Computed values

Formula  Symmetry  System  Method  Remark  Result
a shorted capacitor of tetragonal (P4mm) PbTiO3 (001) between SrO-ended SrMoO3(001) electrodes  -  17 cation planes thick, ending in TiO2, cubic perovskite SrMoO3 strained to fit the film, abrupt single-domain model  RPBE on r2SCAN+rVV10 geometries  not checked against measurements; sensitive to the k-mesh; carriers spilled into the film in r2SCAN+rVV10, so barriers and fields reflect a pinned band edge, not the interface  electric field in the film perpendicular to the interfaces (positive in the polarisation direction) -3.1 MV/cm
MoCp2Cl2 adsorbed on Mo(110)  -  -  detailed balance with unit sticking on RPBE//rev-vdW-DF2  the same calculation in rev-vdW-DF2 missed its lab check on binding energies; some starts fell apart, so it may be short-lived  base-10 logarithm of the desorption rate constant in s⁻¹ at 200 °C 6.5; base-10 logarithm of the desorption rate constant in s⁻¹ at 300 °C 8.5; base-10 logarithm of the desorption rate constant in s⁻¹ at 400 °C 9.8
antimony substituting for a single nickel atom 3.8 Å beneath the nickel-terminated (100) surface of delta-Ni2Si  -  cell edges b₀ < a₀ < c₀  rev-vdW-DF2  this method missed its lab check on pure metals; the clean slab may be magnetic; a host atom moved far off its site; metastable, as a structure with a displaced host atom lies lower  substitution energy of Sb for Ni (Sb referenced to gas-phase SbH3 minus 3/2 H2, Ni to ferromagnetic bulk Ni) 1.66 eV
monoclinic HfO2  -  F_i-H_i complex, lowest-energy configuration for each charge state  HSE06  the supercell may bias an open shell's anisotropy; not checked against measurements  hydrostatic strain-induced shift in formation energy for charge state q = +1 at ΔV/V = -1.5%, with EF at the valence band maximum 32 meV; hydrostatic strain-induced shift in formation energy for charge state q = +1 at ΔV/V = +1.5%, with EF at the valence band maximum -45 meV; formation enthalpy change of the defect in charge state +1 with -2% equibiaxial strain in the (001) plane, Fermi energy at the valence-band edge 103 meV; formation enthalpy change of the defect in charge state +1 with +2% equibiaxial strain in the (001) plane, Fermi energy at the valence-band edge -122 meV; ΔEf (q = +1, EF = E_VBM) at -1% strain under uniaxial stress along [100] -38 meV; ΔEf (q = +1, EF = E_VBM) at +1% strain under uniaxial stress along [100] 32 meV
ZrAl3  I4/mmm  O atoms randomly occupying interstitial sites, D0_23 structure, 12.0 defects per 100 lattice sites  PBEsol  -  minimum interatomic distance r_min for O-O pairs 2.58 Å; d_min(O–Zr) 2.15 Å; d_min(O–Al) 1.80 Å; minimum interatomic distance r_min for Zr-Zr pairs 3.74 Å; d_min(Zr–Al) 2.75 Å; minimum interatomic distance r_min for Al-Al pairs 2.60 Å
gas-phase reaction GaBr3 → GaBr2 + Br  -  -  a collision-limit estimate on PBE0-D3(BJ)  not checked against measurements  log₁₀ of the upper-bound high-pressure-limit rate coefficient in s⁻¹ at 200 °C -19.4; log₁₀ of the upper-bound high-pressure-limit rate coefficient in s⁻¹ at 300 °C -13.0; log₁₀ of the upper-bound high-pressure-limit rate coefficient in s⁻¹ at 400 °C -8.6
H-Si(111) surface with each top Si atom singly terminated  -  etch step (*Si)GeHCl2 + HF(g) + H2O(g) → *SiH + GeHCl2F(g) + H2O(g) (HF breaking the last Ge-Si back bond, with H2O as the proton's relay), 1.15 nm² surface cell  r2SCAN+rVV10  -  interatomic distance between the newly bonded Si and H atoms in the product 1.50 Å
gas-phase ion-pair formation e⁻ + SiH2(NHtBu)2 → SiH(NHtBu)2⁺ + H⁻ + e⁻  -  -  B2GP-PLYP-D3(BJ)//ωB97X-D3(BJ)  not checked against measurements  thermodynamic threshold energy at 0 K 8.49 eV
HF attack on a Ge(OH)3-OGe(OH)3 cluster representing GeO2 with Ge–O bond rupture in aqueous medium  -  extra explicit waters: 3, etchant: 1 M, mechanism: associative  r2SCAN-D4/SMD//B3LYP-D4  this method missed its lab check; the change with temperature is unreliable  log10 of the per-bond transition state theory rate in s⁻¹ at 80 °C in 1 M etchant 7.8
N diffusion toward the bulk at the Cu(111) surface  -  N coverage 2.0 atoms/nm², from the most stable surface site to the most stable subsurface site up to 2.15 Å deep  rev-vdW-DF2 + harmonic transition-state theory  -  log₁₀[k(200 °C)/s⁻¹] 6.2; log₁₀[k(300 °C)/s⁻¹] 7.4; log₁₀[k(400 °C)/s⁻¹] 8.2
bulk solid NiCl2  R-3m  etch reaction NiCl2(s) + H2(g) → NiHCl(g) + HCl(g)  rev-vdW-DF2//r2SCAN+rVV10  only r2SCAN+rVV10 has a lab check's verdict  overall energy of reaction per atom etched 3.66 eV
SiGe (F-43m) with Bi on 1.56% of the Ge sites (3.7×10²⁰ cm⁻³)  -  ordered alloy, periodic array of neutral dopants, at the undoped r2SCAN lattice, no spin-orbit coupling  HSE06 on r2SCAN geometries  not checked against measurements  dopant-induced VB edge shift (host-core reference) -0.015 eV; remaining spectral weight at the top of the valence band 100 %; proportion of the VBM wavefunction residing on Bi 1.1 %; ΔEC on doping (host-core aligned) -0.056 eV; retained spectral weight at the conduction band minimum (CBM) 95 %; projection of the CBM state onto Bi 3.6 %